First-principles data

Calculations on magnesium cyanamide in R-3m, rhombohedral with PBEsol yield a lowest optical phonon at the zone centre (negative if imaginary) of 256.4 cm⁻¹, a mean lattice thermal conductivity at 300 K of 23.97 W/(m K), a lattice thermal conductivity across the c axis at 300 K of 22.65 W/(m K), a lattice thermal conductivity along the c axis at 300 K of 26.61 W/(m K) and a mean lattice thermal conductivity at 300 K with a single isotope of each element of 24.71 W/(m K). With r²SCAN, we obtain for Pb2Sn3Si3 in Amm2, orthorhombic (1 GPa) a lowest optical phonon at the zone centre (negative if imaginary) of 20.49 cm⁻¹. Calculations on TiHf2Se3S3 in P1, triclinic (4.5 GPa) with r2SCAN+D3(BJ) yield a lowest optical phonon at the zone centre (negative if imaginary) of 63.36 cm⁻¹. Calculations on AlIn2N3 in P-3m1, trigonal (6 GPa) with r²SCAN yield a lowest optical phonon at the zone centre (negative if imaginary) of 122.1 cm⁻¹, a mean lattice thermal conductivity at 300 K of 11.81 W/(m K), a lattice thermal conductivity across the c axis at 300 K of 11.31 W/(m K), a lattice thermal conductivity along the c axis at 300 K of 12.82 W/(m K) and a mean lattice thermal conductivity at 300 K with a single isotope of each element of 11.82 W/(m K). Calculations on Ge9Si in R3m with PBEsol yield a lowest optical phonon at the zone centre (negative if imaginary) of 45.31 cm⁻¹. With r²SCAN, we obtain for AlOsMoLi in F-43m, cubic (under biaxial strain of -2.4% in the (001) plane) a lowest optical phonon at the zone centre (negative if imaginary) of 186.7 cm⁻¹. With MACE-MPA-0 (machine-learned potential), we obtain for CuCNO in P63mc, hexagonal a lowest optical phonon at the zone centre (negative if imaginary) of -149.8 cm⁻¹. Calculations on Pb2CsFrF6 in Fm-3m, cubic (under biaxial strain of -0.8% in the (111) plane) with B3LYP yield a lowest optical phonon at the zone centre (negative if imaginary) of -56.89 cm⁻¹. With PBEsol, we obtain for ZnLiRbF6 in P312, trigonal (with the lattice vectors of RbLiHgF6) (remark: doubtful: a missing or small moment may come from starting with too little spin, or none) a lowest optical phonon at the zone centre (negative if imaginary) of 53.19 cm⁻¹. Calculations on SiO2 in P6322 (+2.4% uniaxial strain along [0001], other dimensions held) with non-SCC DFTB (tight binding) yield a lowest optical phonon at the zone centre (negative if imaginary) of 43.70 cm⁻¹. Calculations on Ga3PSb2 in P3m1, trigonal (shear strain of +1.5% between the [0001] and [11-20] directions) with PET-OMat-S (machine-learned potential) yield a lowest optical phonon at the zone centre (negative if imaginary) of 38.53 cm⁻¹. Experimentally, FeS2 (Pa-3) at ambient pressure has a thermal conductivity of 38 W/(m K) (273 K). Calculations on pyrite iron disulfide in Pa-3, cubic (10 GPa) with r²SCAN yield a lowest optical phonon at the zone centre (negative if imaginary) of 233.7 cm⁻¹, a mean lattice thermal conductivity at 300 K of 64.38 W/(m K) and a mean lattice thermal conductivity at 300 K with a single isotope of each element of 70.94 W/(m K). Calculations on ε-tricobalt nitride (uniaxially strained by -0.75% along [0001]) with MACE-MPA-0 (machine-learned potential) yield a lowest optical phonon at the zone centre (negative if imaginary) of 107.6 cm⁻¹. Calculations on Ba2SrY in Pmmm with PBEsol yield a lowest optical phonon at the zone centre (negative if imaginary) of 21.79 cm⁻¹. With r²SCAN, we obtain for Hf3Sb2 in R-3m, rhombohedral a lowest optical phonon at the zone centre (negative if imaginary) of 38.22 cm⁻¹. With r²SCAN, we obtain for CoFePt2 in I-4m2 (remark: not the ground state) a lowest optical phonon at the zone centre (negative if imaginary) of 128.4 cm⁻¹. With PBEsol, we obtain for Li2KSbSe3S in Cm, monoclinic a lowest optical phonon at the zone centre (negative if imaginary) of 50.13 cm⁻¹. With PET-MAD-S 1.6 (machine-learned potential), we obtain for Na4Fr4Te3Se in I4mm, tetragonal (uniaxially strained by +1% along [110]) a lowest optical phonon at the zone centre (negative if imaginary) of 20.51 cm⁻¹. With HSE06, we obtain for MoW4Nb in C2/m, monoclinic (6 GPa) a lowest optical phonon at the zone centre (negative if imaginary) of 161.2 cm⁻¹. Calculations on TiSiSb in P4/nmm, tetragonal with PBEsol yield a lowest optical phonon at the zone centre (negative if imaginary) of 122.0 cm⁻¹, a resistivity from phonons at 300 K (in the basal plane) of 16.13 μΩ cm, a resistivity from phonons at 300 K (along c) of 48.14 μΩ cm, an electron-phonon coupling constant λ of 0.284 and an electrons' mean free path at 300 K of 8.287 nm. With PET-MAD-S 1.6 (machine-learned potential), we obtain for Sn3CdPb2S6 in C2/m, monoclinic a lowest optical phonon at the zone centre (negative if imaginary) of -47.70 cm⁻¹. Calculations on AlCu in Pm-3m, cubic (under biaxial strain of +0.8% in the (001) plane) with EAM (force field) yield a lowest optical phonon at the zone centre (negative if imaginary) of 382.2 cm⁻¹. Calculations on Pb2GeSn in Pmm2, orthorhombic with MACE-MPA-0 (machine-learned potential) yield a lowest optical phonon at the zone centre (negative if imaginary) of 16.93 cm⁻¹. With HSE06, we obtain for Ga2NiRh3 in P-3m1, trigonal a lowest optical phonon at the zone centre (negative if imaginary) of 149.7 cm⁻¹.